crystal & symmetry & functional & remark & result \\
\hline
hexagonal ordered Na₂.₅Li₀.₅As & P-6m2 & DFT (PBE) & - & density 2.37 g cm⁻³; signed distance to the hull of all other phases (positive above) 18 meV per atom; atomisation energy per atom 2.08 eV per atom \\
monoclinic Ta₂Hf₃Mn₂O₁₃ & Cm & DFT (PBE) & - & density 7.28 g cm⁻³; signed distance to the hull of all other phases (positive above) 26 meV per atom; atomisation energy per atom 7.01 eV per atom \\
rhombohedral Th₂TeI₂ & R-3m & DFT (PBE) & - & density 7.61 g cm⁻³; signed distance to the hull of all other phases (positive above) 43 meV per atom; atomisation energy per atom 4.56 eV per atom; N(E_F) 0.73 per eV per atom \\
BiCrF8 & C2/c & r2SCAN+U & the magnetic order is undecided & net magnetic moment μ 0.30 μB/atom \\